Simulation summary

When the reaction O-[C3H9Si]* + Mn(iPr-amd)2 → O-Mn(iPr-amd)* + [C3H9Si]iPr-amd (Mn(iPr-amd)2 = bis(N,N'-diisopropylacetamidinato)manganese) at a full inhibitor layer of (dimethylamino)trimethylsilane (bound by SiMe3(NMe2) + H* → SiC3H9* + C2H7N; 2.8 per nm²), less one molecule per cell, on a-SiO2 (4.1 OH/nm²) (cell footprint 1.45 nm²) is calculated with ωB97M-V//r²SCAN+rVV10 (remark: not checked against measurements; a higher saddle may lie on the way; an unconfirmed saddle; one patch of a glass that a learned potential made; the slab has a lower form), the ΔETS (vs. separated reactants) is 1.70 eV.
We ran transition-state theory on rev-vdW-DF2//r²SCAN+rVV10 on the reaction C4H9S* + H* → BuSH at a full inhibitor layer of butanethiol (bound by BuSH + NH2* → C4H9S* + NH3; 3.8 per nm²) on aminated m-HfO2(001) with 3.8 bridging NH2/nm² and 3.8 bridging OH/nm² (cell footprint 1.06 nm²) (remark: r2SCAN+rVV10 missed its lab check on layers' densities and losses; the slab has a lower form) and found that its Arrhenius activation energy for product desorption into the gas phase at 250 °C is 0.97 eV and its log10 of the first-order rate constant for desorption of the gaseous product in s⁻¹ at 250 °C is 8.5.
We ran optB88-vdW//r²SCAN+rVV10 on the reaction [C2H2N3]* + Mo(CO)6 → [C2H2N3]Mo(CO)5* + CO at a full inhibitor layer of 1,2,4-triazole (bound by triazole → C2H2N3* + ½ H2; 5.6 per nm²), less one molecule per cell, on bare TiN(100) (1.78 nm² cell) (remark: not checked against measurements) and found that its reaction energy from the separated reactants to the adsorbed products is -0.30 eV and its ΔE_rxn (separated reactants → separated products) is -0.08 eV.
When the reaction Si2Cl6 → Si(SiCl3)Cl2* + Cl* at a full inhibitor layer of butanethiol (bound by BuSH → C4H9S* + ½ H2; 6.1 per nm²), less one molecule per cell, on pristine W(110) (cell footprint 1.48 nm²) is calculated with r²SCAN+rVV10 (remark: not checked against measurements; other bonds change too; the reference layer relaxed to a lower form), the reaction energy from the separated reactants to the adsorbed products is -0.70 eV.
When tricarbonyl(trimethylenemethane)ruthenium adsorbed on a full inhibitor layer of 1-hexene (bound by BuCHCH2 → C6H11* + ½ H2; 2.7 per nm²), less one molecule per cell, on pristine Cu(111) (lateral cell area 1.48 nm², under 10 Pa of gas) is calculated with transition-state theory on r²SCAN+rVV10 (remark: not checked against measurements; the inhibitors move aside, over an unknown barrier; with estimated vibrations), the log10 θ_mol,eq (fractional, non-reactive) at 250 °C is -3.5.
When TiBr4 adsorbed on a full inhibitor layer of (dimethylamino)trimethylsilane (bound by SiMe3(NMe2) → SiC5H14N* + ½ H2; 1.9 per nm²) on pristine Ru(0001) (cell footprint 1.57 nm²) is calculated with rev-vdW-DF2//r²SCAN+rVV10 (remark: not checked against measurements; it binds more strongly between the inhibitors; the adsorbed precursor is ionized, so this holds only at about one per cell), the energy change on adsorption of the intact molecule (negative if bound) is -0.64 eV.